Crystal	Symmetry	Method	Result
MgNiTi(PO4)3	R3c	r2SCAN+U	electrons per atom (filled shells, Ni 3d) 8.0; band centre from the Fermi level (filled shells, Ni 3d) -3.03 eV; electrons per atom (filled shells, Ti 3d) 1.9; band centre from the Fermi level (filled shells, Ti 3d) -4.48 eV; electrons per atom (filled shells, P 3p) 1.0; band centre from the Fermi level (filled shells, P 3p) -5.56 eV
Ca3CdN	Pm-3m	r2SCAN meta-GGA	volume 23.9 Å³/atom
Li2Pb3Se4	C2/m	r2SCAN+rVV10	nearest neighbours (Li–Se) 2.57 Å; nearest neighbours (Pb–Se) 2.89 Å
Ba4InP4	P42/nmc	r2SCAN+rVV10	elastic constant (C11) 61.4 GPa; elastic constant (C12) 38.5 GPa; elastic constant (C13) 31.3 GPa; elastic constant (C33) 61.7 GPa; elastic constant (C44) 16.5 GPa; elastic constant (C66) 24.8 GPa
Cs$_{2}$Co$_{3}$S$_{4}$	Ibam	r2SCAN meta-GGA	electron mass (along a) 1.0 m_e; electron mass (along b) 5.1 m_e
ScZr$_{5}$Ru$_{4}$	P4/mmm	r2SCAN meta-GGA	energy of formation -0.54 eV/atom
palladium	R$\bar{3}$m	r2SCAN meta-GGA	electrons per atom (filled shells, Pd 4d) 9.3; band centre from the Fermi level (filled shells, Pd 4d) -2.57 eV
Mg4Sn3	Immm	r2SCAN meta-GGA	permittivity at 633 nm (ε1) -3.3; permittivity at 633 nm (ε2) 26